We ran HSE06 on MgCdGe₂As₄ (C2, #5) (I4̄ ordered phase) and found that its theoretical band gap is 1.03 eV.

When HfMn4Zn (F-43m) is calculated with LDA, the density of states within about 0.2 eV of the Fermi level is 1.186 states/eV per atom.

When HfNi2Al5 (I4/mmm) (-3% biaxial strain in the (001) plane) is calculated with PBEsol, the density of states within about 0.2 eV of the Fermi level is 0.269 states/eV per atom, the energy relative to the unstrained cell is 21.77 meV/atom and the mean in-plane stress, positive in tension is -8.561 GPa.

When Fe₆Co₃PdNi₂ (P4/mmm, #123) is calculated with PBEsol, the lowest optical phonon at the zone centre (negative if imaginary) is 59.48 cm⁻¹.

We ran r²SCAN+D3(BJ) on tantalum(IV) sulfide (R3m, #160) (at 6 GPa) and found that its bulk modulus is 95 GPa.

When NdHgPO (R3̄m, #166) is calculated with MACE-MPA-0 (machine-learned potential), the formation energy is -1.61 eV/atom.

We ran TM on In₄Al₂N₃As₃ (P3m1, #156) (lattice fixed to that of In₄Ga₂N₃As₃) and found that its density of states within about 0.4 eV of the Fermi level is 0.128 states/eV per atom.

When Co₂PtSiGe (Amm2, #38) is calculated with PBEsol, the density of states within about 0.4 eV of the Fermi level is 0.805 states/eV per atom and the largest spin moment on one atom is 0.919 μB.

We ran r²SCAN+rVV10 on OsS₂Br₁₂ (C2/m, #12) and found that its density is 4.326 g/cm³, its mean distance to the nearest neighbour is 2.349 Å, its lattice constant a is 13.92 Å, its lattice constant b is 11.19 Å, its lattice constant c is 6.263 Å and its β of the conventional cell is 107.3 °.

When Zr₆O₃N (R32, #155) (R32-type order, 50% pairs of dissimilar atoms) is calculated with r2SCAN, the density of states within about 0.4 eV of the Fermi level is 0.376 states/eV per atom and the energy relative to the R3 order is 4.390 meV/atom.

We ran HSE06 on SnGeSi₈ (Imm2, #44) and found that its theoretical smallest direct gap is 0.819 eV.

We ran SevenNet-l3i5+D3(BJ) (machine-learned potential) on C₂H₈CdI₂N₄Se₂ (P2₁/c, #14) and found that its formation energy is -0.34 eV/atom.

When Ag₃CrH₆ (C2/m, #12) is calculated with HSE06, the formation energy is 0.22 eV/atom.

We ran PBEsol on orthorhombic MgSiN2 (Pna21) (+0.8% uniaxial strain along [001]) and found that its hole mass (harmonic mean over directions) is 1.423 m_e, its energy relative to the unstrained cell is 0.557 meV/atom and its uniaxial stress, positive in tension is 2.218 GPa.

We ran r2SCAN on TiO2(B) (C2/m) (+1% uniaxial strain along [100]) and found that its energy relative to the unstrained cell is 0.712 meV/atom and its uniaxial stress, positive in tension is 2.114 GPa.

When YPt₂Pb (P6₃/mmc, #194) is calculated with PBEsol, the formation energy is -0.78 eV/atom.

When FeAu (R3̄m, #166) is calculated with rSCAN, the net magnetic moment is 1.53 μB/atom.

When K₂SnAs₂ (Ibam, #72) is calculated with r2SCAN, the shear modulus (Hill average) is 8.19 GPa, the Young's modulus (Hill average) is 21.74 GPa, the Poisson's ratio (Hill average) is 0.328, the longitudinal speed of sound in a polycrystal is 3.071 km/s and the transverse speed of sound in a polycrystal is 1.554 km/s.

We ran SOGGA11 on Ce₂Pt₄ZnSn₃ (P4̄m2, #115) and found that its net magnetic moment is 0.15 μB/atom.

When URhP₂ (P4/nmm, #129) is calculated with r2SCAN, the formation energy is -0.89 eV/atom.

We ran DD-r²SCANH on Si₄H₈N₂S₂ (C2/c, #15) (-1% (100) biaxial strain) and found that its theoretical band gap is 5.73 eV.

We ran MACE-MPA-0 (machine-learned potential) on Ni7Ge2Si2 (P3m1) (at 3 GPa) and found that its volume is 11.9 Å³/atom.

When In₅Ga₂Sb₇ (R3m, #160) is calculated with r2SCAN, the shear modulus (Hill average) is 23.44 GPa, the Young's modulus (Hill average) is 59.94 GPa, the elastic constant C11 is 79.56 GPa, the elastic constant C12 is 29.68 GPa, the elastic constant C13 is 25.42 GPa and the elastic constant C33 is 86.02 GPa.

We ran LDA on MoPt₃ (Pm3̄m, #221) (+1.5% (001) biaxial strain) and found that its net magnetic moment is 0.00 μB/atom.

When LiS₈ (Cm, #8) is calculated with r2SCAN, the shortest distance from S to its first shell of neighbours is 1.876 Å and the longest distance from S to its first shell of neighbours is 1.907 Å.

We ran MACE-MPA-0 (machine-learned potential) on ScAsO₃ (R3m, #160) and found that its elastic constant C44 is 24.01 GPa, its Poisson's ratio (Hill average) is 0.317, its longitudinal speed of sound in a polycrystal is 5.858 km/s, its transverse speed of sound in a polycrystal is 3.032 km/s and its elastic Debye temperature is 408.3 K.

We ran SevenNet-l3i5 (machine-learned potential) on FeMg₅Cd (Ama2, #40) (remark: not the ground state) and found that its bulk modulus is 43 GPa.

We ran PET-OMat-S (machine-learned potential) on Ru₂Cu₃ (R3̄m, #166) and found that its bulk modulus is 178 GPa.

We ran HSE06 on TaMoAuAl₅ (Pmm2, #25) (-0.5% (100) biaxial strain) and found that its density of states within about 0.2 eV of the Fermi level is 0.234 states/eV per atom, its energy relative to the unstrained cell is 0.543 meV/atom and its mean in-plane stress, positive in tension is -1.205 GPa.

When FeRh₄AgGa₂ (P4/mmm, #123) is calculated with MACE-MPA-0 (machine-learned potential), the volume is 14.5 Å³/atom.

When HfTaSe₄ (P3̄m1, #164) is calculated with r²SCAN+rVV10, the volume is 23.6 Å³/atom.

We ran HSE06 on NaAu3TiTe4 (P-43m) and found that its theoretical band gap is 1.42 eV.